[ωB97X-D3(BJ)] gaseous ZrF4(NCMe)⁻, doublet, rearranged, anion of: (acetonitrile)tetrafluorozirconium: minimum Zr-F distance = 1.952 Å, Zr-N internuclear distance = 2.354 Å